Relaxed structures from a DFT study of Mn on B's site at the B core of the 30° Shockley partial in BP (F-43m)

They can include metastable forms and reference structures, such as a clean host or a free molecule. Learned potentials proposed many of the starting structures, and made any amorphous part.

The defect in the perfect supercell (B287MnP288, net moment 4 μB), relaxed in r2SCAN:
576
Lattice="16.6672 -15.714 0 16.6672 15.714 0 0 0 12.8304" pbc="T T T"
P 16.669 -13.747 0
B 18.519 -13.096 0
P 12.964 -11.125 0
P 18.516 -11.132 0
B 14.815 -10.473 -0.001
B 20.366 -10.482 0
P 9.259 -8.509 -0.001
P 14.814 -8.51 -0.001
P 20.363 -8.517 -0.001
B 11.111 -7.855 -0.001
B 16.665 -7.857 -0.001
B 22.213 -7.867 -0.001
P 11.111 -5.892 -0.001
P 22.191 -5.897 0.007
B 7.409 -5.237 0
B 12.962 -5.238 -0.001
B 24.035 -5.244 0.008
P 7.409 -3.274 0
P 12.963 -3.275 -0.001
P 29.638 -3.27 0.002
B 3.706 -2.619 0.001
B 9.26 -2.62 0
B 14.815 -2.621 -0.001
B 25.919 -2.578 0.009
P 3.704 -0.656 0
P 9.26 -0.657 0
P 14.816 -0.658 0
P 25.92 -0.622 0.008
P 31.489 -0.647 0
B 0.004 0.003 0.002
B 5.556 -0.003 0.001
B 11.112 -0.003 0
B 16.667 -0.002 -0.001
B 27.784 0.014 -0.001
P 5.554 1.959 0
P 11.113 1.96 0.002
P 16.668 1.962 0.001
P 27.78 1.975 0
B 7.407 2.612 0.001
B 12.966 2.611 0.003
B 18.52 2.618 0
B 29.634 2.627 -0.001
P 7.403 4.574 0
P 12.969 4.572 0.008
P 18.521 4.583 0.002
P 24.074 4.589 -0.001
B 9.258 5.23 0.003
B 14.819 5.233 0.005
B 20.372 5.239 0
B 25.926 5.242 -0.001
P 9.258 7.193 0.002
P 14.822 7.197 0.007
P 20.373 7.203 0.002
B 11.143 7.782 0.046
B 16.673 7.855 0.005
B 22.224 7.859 0
P 16.679 9.82 0.008
P 22.225 9.823 0.001
B 13.044 10.471 0.046
B 18.527 10.476 0.003
P 18.522 12.44 0.002
B 14.822 13.098 0.003
P 11.279 9.703 0.175
B 15.742 -13.093 1.604
P 15.74 -11.13 1.603
P 21.295 -11.133 1.603
B 12.037 -10.472 1.603
B 17.59 -10.477 1.603
P 12.036 -8.509 1.603
P 17.589 -8.513 1.603
P 23.146 -8.516 1.602
B 8.334 -7.855 1.603
B 13.888 -7.856 1.603
B 19.439 -7.859 1.603
P 8.334 -5.891 1.604
P 13.887 -5.892 1.603
P 19.431 -5.895 1.605
P 25.003 -5.901 1.593
B 10.185 -5.237 1.603
B 15.737 -5.239 1.602
B 21.275 -5.24 1.607
B 26.861 -5.244 1.63
P 4.632 -3.274 1.605
P 10.186 -3.274 1.604
P 15.74 -3.275 1.603
P 21.294 -3.275 1.599
P 26.861 -3.273 1.593
B 6.483 -2.62 1.604
B 12.037 -2.62 1.603
B 17.592 -2.62 1.602
B 23.149 -2.619 1.595
B 28.711 -2.616 1.602
P 0.93 -0.653 1.605
P 6.482 -0.657 1.604
P 12.038 -0.657 1.604
P 17.593 -0.656 1.603
P 23.148 -0.651 1.599
P 28.707 -0.65 1.602
B 2.781 0 1.605
B 8.334 -0.004 1.605
B 13.89 -0.004 1.605
B 19.445 0 1.602
B 24.995 0.022 1.608
B 30.559 0.003 1.604
P 2.778 1.964 1.604
P 8.334 1.959 1.605
P 13.892 1.958 1.607
P 19.445 1.964 1.603
P 24.997 1.979 1.606
P 30.557 1.968 1.603
B 4.63 2.617 1.604
B 10.186 2.611 1.606
B 15.743 2.615 1.606
B 21.297 2.621 1.602
B 26.852 2.627 1.603
P 10.188 4.573 1.609
P 15.745 4.579 1.608
P 21.297 4.585 1.604
P 26.852 4.589 1.603
B 6.48 5.233 1.604
B 12.051 5.202 1.627
B 17.596 5.237 1.606
B 23.148 5.242 1.603
P 12.058 7.149 1.636
P 17.598 7.201 1.608
P 23.149 7.205 1.604
B 8.334 7.85 1.602
B 13.902 7.848 1.616
B 19.448 7.857 1.606
P 13.946 9.819 1.636
P 19.451 9.821 1.608
B 15.779 10.475 1.627
B 21.301 10.477 1.605
P 15.751 12.441 1.609
B 17.6 13.097 1.607
P 16.668 -13.749 3.207
B 18.519 -13.095 3.207
P 12.962 -11.129 3.207
P 18.518 -11.131 3.207
B 14.813 -10.475 3.207
B 20.369 -10.478 3.207
P 9.259 -8.509 3.207
P 14.812 -8.511 3.207
P 20.368 -8.514 3.205
B 11.11 -7.855 3.207
B 16.663 -7.858 3.206
B 22.221 -7.859 3.205
P 11.11 -5.892 3.207
P 16.66 -5.894 3.207
P 22.219 -5.895 3.201
B 7.409 -5.237 3.208
B 12.96 -5.238 3.206
B 18.509 -5.239 3.207
B 24.076 -5.241 3.197
P 7.409 -3.274 3.208
P 12.963 -3.275 3.207
P 18.516 -3.275 3.205
P 24.077 -3.275 3.198
P 29.635 -3.273 3.209
B 3.708 -2.618 3.209
B 9.26 -2.62 3.208
B 14.814 -2.621 3.206
B 20.369 -2.619 3.204
B 25.93 -2.619 3.197
P 3.706 -0.654 3.208
P 9.26 -0.657 3.208
P 14.816 -0.658 3.208
P 20.37 -0.654 3.205
P 31.485 -0.653 3.208
P 25.927 -0.65 3.202
B 0.002 0.001 3.208
B 5.557 -0.001 3.208
B 11.112 -0.004 3.209
B 16.667 -0.002 3.207
B 22.222 0.002 3.204
B 27.779 0.003 3.205
P 5.556 1.963 3.208
P 11.113 1.958 3.211
P 16.669 1.962 3.209
P 22.222 1.967 3.206
P 27.778 1.968 3.206
B 7.408 2.616 3.208
B 12.969 2.604 3.217
B 18.519 2.619 3.208
B 24.072 2.629 3.207
B 29.63 2.622 3.207
P 7.408 4.58 3.208
P 12.973 4.561 3.223
P 18.521 4.582 3.209
P 24.073 4.591 3.208
B 9.261 5.233 3.209
B 14.82 5.23 3.215
B 20.372 5.239 3.208
B 25.926 5.242 3.207
P 9.261 7.197 3.209
P 14.825 7.195 3.218
P 20.373 7.203 3.209
B 11.116 7.846 3.216
B 16.676 7.855 3.216
B 22.224 7.86 3.208
P 11.118 9.816 3.23
P 16.69 9.82 3.223
P 22.226 9.823 3.209
B 12.974 10.476 3.217
B 18.535 10.476 3.217
P 18.525 12.441 3.211
B 14.82 13.096 3.21
B 15.741 -13.094 4.811
P 15.74 -11.13 4.81
P 21.296 -11.132 4.81
B 12.036 -10.474 4.81
B 17.591 -10.476 4.81
P 12.035 -8.51 4.81
P 17.59 -8.513 4.809
P 23.147 -8.514 4.809
B 8.333 -7.854 4.811
B 13.886 -7.856 4.81
B 19.441 -7.858 4.808
P 8.334 -5.891 4.811
P 13.884 -5.893 4.809
P 19.439 -5.894 4.807
P 24.999 -5.895 4.806
B 10.185 -5.237 4.811
B 15.733 -5.239 4.808
B 21.293 -5.239 4.804
B 26.852 -5.238 4.82
P 4.634 -3.273 4.813
P 10.186 -3.275 4.811
P 15.739 -3.275 4.81
P 21.296 -3.274 4.806
P 26.854 -3.271 4.806
B 6.484 -2.619 4.812
B 12.037 -2.621 4.811
B 17.59 -2.619 4.808
B 23.149 -2.619 4.804
B 28.706 -2.617 4.81
P 0.928 -0.654 4.812
P 6.483 -0.656 4.812
P 12.039 -0.658 4.812
P 17.592 -0.656 4.81
P 23.148 -0.654 4.806
P 28.705 -0.652 4.809
B 2.78 0 4.812
B 8.335 -0.002 4.812
B 13.892 -0.007 4.814
B 19.443 0.001 4.808
B 25 0.005 4.804
B 30.558 0.002 4.811
P 2.778 1.964 4.811
P 8.334 1.962 4.812
P 13.894 1.953 4.816
P 19.445 1.965 4.81
P 24.999 1.971 4.807
P 30.556 1.966 4.81
B 4.63 2.618 4.811
B 10.187 2.615 4.813
B 15.744 2.614 4.814
B 21.296 2.622 4.809
B 26.852 2.623 4.809
P 10.187 4.579 4.814
P 15.746 4.579 4.817
P 21.297 4.586 4.811
P 26.851 4.587 4.81
B 6.481 5.236 4.811
B 12.04 5.23 4.818
B 17.597 5.236 4.815
B 23.147 5.247 4.809
P 12.04 7.196 4.821
P 17.599 7.2 4.817
P 23.148 7.208 4.811
B 8.333 7.854 4.81
B 13.892 7.855 4.819
B 19.45 7.857 4.815
P 13.896 9.82 4.821
P 19.457 9.822 4.817
B 15.749 10.476 4.819
B 21.304 10.477 4.815
P 15.745 12.441 4.814
B 17.597 13.096 4.813
P 16.667 -13.749 6.414
B 18.519 -13.095 6.414
P 12.962 -11.128 6.413
P 18.517 -11.132 6.414
B 14.813 -10.475 6.413
B 20.369 -10.478 6.413
P 9.259 -8.508 6.414
P 14.812 -8.511 6.413
P 20.366 -8.514 6.412
B 11.111 -7.855 6.414
B 16.662 -7.858 6.412
B 22.218 -7.859 6.411
P 11.11 -5.892 6.415
P 16.657 -5.894 6.409
P 22.213 -5.894 6.408
B 7.41 -5.237 6.416
B 12.961 -5.238 6.414
B 18.504 -5.239 6.405
B 24.069 -5.239 6.407
P 7.409 -3.274 6.416
P 12.963 -3.275 6.415
P 18.515 -3.274 6.41
P 24.073 -3.273 6.41
P 29.633 -3.27 6.416
B 3.707 -2.618 6.416
B 9.261 -2.62 6.415
B 14.815 -2.622 6.415
B 20.367 -2.617 6.408
B 25.926 -2.613 6.407
P 3.706 -0.655 6.415
P 9.261 -0.657 6.415
P 14.816 -0.659 6.416
P 20.368 -0.653 6.41
P 31.484 -0.652 6.415
P 25.924 -0.645 6.408
B 0.002 0.001 6.415
B 5.557 -0.001 6.415
B 11.113 -0.004 6.416
B 16.667 -0.002 6.415
B 22.22 0.003 6.409
B 27.778 0.005 6.412
P 5.556 1.963 6.415
P 11.113 1.959 6.416
P 16.669 1.961 6.417
P 22.221 1.969 6.411
P 27.778 1.97 6.412
B 7.408 2.616 6.415
B 12.966 2.611 6.417
B 18.52 2.618 6.415
B 24.07 2.634 6.406
B 29.63 2.622 6.413
P 7.407 4.58 6.415
P 12.967 4.574 6.418
P 18.522 4.582 6.417
P 24.072 4.593 6.41
B 9.259 5.234 6.416
B 14.818 5.234 6.42
B 20.372 5.239 6.416
B 25.925 5.243 6.413
P 9.257 7.198 6.416
P 14.819 7.2 6.421
P 20.374 7.203 6.417
B 11.11 7.854 6.424
B 16.671 7.856 6.42
B 22.225 7.86 6.416
P 11.111 9.822 6.415
P 16.677 9.821 6.419
P 22.227 9.823 6.417
B 12.966 10.478 6.424
B 18.527 10.477 6.417
P 18.524 12.441 6.416
B 14.819 13.097 6.416
B 15.741 -13.093 8.018
P 15.739 -11.13 8.017
P 21.294 -11.134 8.017
B 12.037 -10.471 8.017
B 17.59 -10.477 8.017
P 12.036 -8.509 8.018
P 17.587 -8.513 8.015
P 23.142 -8.516 8.016
B 8.334 -7.855 8.019
B 13.888 -7.856 8.017
B 19.436 -7.859 8.014
P 8.335 -5.891 8.02
P 13.887 -5.892 8.018
P 19.421 -5.894 8.005
P 24.986 -5.897 8.013
B 10.186 -5.237 8.019
B 15.737 -5.239 8.016
B 21.259 -5.239 7.996
B 26.84 -5.229 8.014
P 4.632 -3.274 8.02
P 10.186 -3.274 8.019
P 15.74 -3.276 8.018
P 21.288 -3.273 8.011
P 26.851 -3.259 8.013
B 6.483 -2.62 8.019
B 12.037 -2.62 8.019
B 17.591 -2.62 8.016
B 23.143 -2.615 8.012
B 28.706 -2.612 8.018
P 0.929 -0.653 8.018
P 6.482 -0.657 8.019
P 12.038 -0.657 8.02
P 17.593 -0.656 8.018
P 23.145 -0.647 8.011
P 28.706 -0.647 8.016
B 2.78 0 8.018
B 8.334 -0.003 8.019
B 13.89 -0.004 8.02
B 19.444 0 8.016
B 24.989 0.037 7.996
B 30.559 0.005 8.018
P 2.778 1.964 8.018
P 8.334 1.959 8.019
P 13.892 1.959 8.021
P 19.446 1.964 8.018
P 24.994 1.988 8.005
P 30.557 1.969 8.017
B 4.629 2.616 8.018
B 10.186 2.613 8.019
B 15.743 2.616 8.021
B 21.297 2.621 8.017
B 26.851 2.629 8.014
P 10.185 4.575 8.02
P 15.744 4.58 8.022
P 21.298 4.585 8.019
P 26.852 4.59 8.016
B 6.479 5.233 8.018
B 12.041 5.223 8.021
B 17.595 5.237 8.021
B 23.148 5.242 8.017
P 12.042 7.183 8.02
P 17.597 7.201 8.023
P 23.149 7.205 8.019
B 8.328 7.852 8.017
B 13.892 7.855 8.027
B 19.448 7.857 8.021
P 13.908 9.822 8.02
P 19.45 9.821 8.021
B 15.756 10.478 8.021
B 21.301 10.477 8.02
P 15.748 12.443 8.02
B 17.598 13.097 8.02
P 11.174 9.776 9.534
P 16.668 -13.747 9.622
B 18.518 -13.096 9.621
P 12.964 -11.124 9.621
P 18.515 -11.133 9.621
B 14.816 -10.472 9.621
B 20.365 -10.482 9.621
P 9.259 -8.509 9.622
P 14.813 -8.51 9.621
P 20.36 -8.517 9.618
B 11.111 -7.855 9.622
B 16.665 -7.857 9.621
B 22.208 -7.865 9.616
P 11.111 -5.892 9.622
P 16.662 -5.893 9.62
P 22.168 -5.894 9.588
B 7.409 -5.237 9.623
B 12.962 -5.238 9.622
B 18.511 -5.238 9.618
B 23.995 -5.242 9.576
P 7.409 -3.274 9.623
P 12.963 -3.275 9.622
P 18.516 -3.274 9.62
P 24.068 -3.269 9.615
P 29.638 -3.259 9.622
B 3.706 -2.619 9.623
B 9.26 -2.62 9.623
B 14.815 -2.621 9.622
B 20.367 -2.618 9.618
B 25.903 -2.542 9.576
P 3.704 -0.656 9.623
P 9.26 -0.657 9.623
P 14.816 -0.658 9.623
P 20.37 -0.654 9.619
P 25.909 -0.602 9.589
P 31.488 -0.646 9.622
B 0.004 0.003 9.622
B 5.556 -0.003 9.623
B 11.112 -0.003 9.623
B 16.668 -0.002 9.622
B 22.221 0.004 9.618
B 27.781 0.017 9.616
P 5.553 1.959 9.622
P 11.112 1.96 9.624
P 16.669 1.962 9.624
P 22.222 1.968 9.62
P 27.78 1.977 9.618
B 7.406 2.612 9.622
B 12.966 2.612 9.625
B 18.52 2.618 9.623
B 24.072 2.628 9.618
B 29.634 2.628 9.621
P 7.401 4.573 9.622
P 12.967 4.574 9.626
P 18.521 4.583 9.624
P 24.073 4.59 9.621
B 9.257 5.228 9.622
B 14.818 5.234 9.626
B 20.372 5.239 9.623
B 25.926 5.242 9.621
P 9.248 7.189 9.622
P 14.82 7.198 9.629
P 20.373 7.203 9.624
B 11.113 7.829 9.628
B 16.672 7.856 9.626
B 22.224 7.859 9.623
P 16.676 9.82 9.627
P 22.225 9.822 9.624
B 12.989 10.484 9.629
B 18.526 10.476 9.625
P 18.522 12.44 9.624
B 14.822 13.101 9.622
B 15.749 -13.082 11.226
P 21.281 -11.151 11.226
P 15.744 -11.123 11.226
B 12.037 -10.472 11.225
B 17.594 -10.473 11.225
P 23.113 -8.563 11.224
P 12.037 -8.509 11.226
P 17.591 -8.511 11.225
B 8.334 -7.855 11.226
B 13.888 -7.856 11.225
B 19.441 -7.858 11.224
P 24.758 -6.006 11.176
P 8.334 -5.891 11.227
P 13.887 -5.892 11.226
P 19.435 -5.893 11.223
B 10.185 -5.237 11.226
B 15.738 -5.239 11.225
B 21.283 -5.238 11.219
P 4.632 -3.274 11.227
P 10.186 -3.274 11.226
P 15.74 -3.275 11.225
P 21.293 -3.273 11.221
P 26.878 -3.007 11.177
B 6.483 -2.62 11.227
B 12.037 -2.62 11.226
B 17.591 -2.62 11.224
B 23.145 -2.616 11.218
B 28.754 -2.545 11.223
P 0.927 -0.656 11.227
P 6.482 -0.656 11.227
P 12.038 -0.657 11.227
P 17.593 -0.656 11.225
P 23.147 -0.65 11.222
P 28.74 -0.604 11.224
B 2.776 -0.004 11.227
B 8.334 -0.003 11.227
B 13.89 -0.004 11.227
B 19.445 0 11.224
B 24.996 0.014 11.219
B 30.58 0.035 11.226
P 2.773 1.957 11.226
P 8.333 1.96 11.227
P 13.892 1.959 11.228
P 19.445 1.964 11.226
P 24.998 1.975 11.224
P 30.569 1.986 11.225
B 4.621 2.606 11.226
B 10.186 2.615 11.228
B 15.743 2.616 11.228
B 21.297 2.621 11.225
B 26.853 2.626 11.224
P 10.186 4.578 11.228
P 15.744 4.58 11.23
P 21.297 4.585 11.226
P 26.852 4.589 11.225
B 6.457 5.203 11.226
B 12.043 5.226 11.231
B 17.595 5.237 11.229
B 23.148 5.242 11.226
P 12.048 7.186 11.238
P 17.597 7.201 11.23
P 23.149 7.205 11.227
B 8.28 7.785 11.223
B 13.897 7.851 11.233
B 19.448 7.857 11.228
P 13.907 9.816 11.238
P 19.45 9.821 11.229
B 15.753 10.474 11.231
B 21.3 10.477 11.228
P 15.744 12.441 11.229
B 17.595 13.094 11.228
Mn 26.782 -5.188 11.347
P 16.662 -5.893 12.829
B 18.512 -5.239 12.828
P 18.517 -3.274 12.828
P 24.075 -3.273 12.817
B 20.369 -2.619 12.826
P 20.37 -0.654 12.828
B 22.222 0.002 12.827
P 22.222 1.967 12.828
B 24.073 2.627 12.829
